compound, space group, system, functional, result
zincblende ZnSe, -, "missing zinc atom paired with a missing zinc atom, charge -2, atom: Se with 3 Zn at 2.38 to 2.41 Å, 2.3 Å from the defect", DFT-r2SCAN, net Bader charge on Se in the ground state -0.75 e; defect-induced change in the Bader charge on selenium 0.05 e
2H-WSe2, -, "chlorine-for-selenium substitution paired with a tantalum-for-tungsten substitution, 2H polytype, at the measured lattice, charge 0, atom: Se with 2 W at 2.53 Å and 1 Ta at 2.56 Å, 2.6 Å from the defect", DFT-r2SCAN, net Bader charge on Se in the ground state -0.62 e; defect-induced change in the Bader charge on selenium -0.08 e
HfSe2, P-3m1, 1T polytype, r2SCAN+rVV10, Se Bader charge in its SeHf_3 coordination unit -1.02 e; Hf Bader charge in its HfSe_6 coordination unit 2.03 e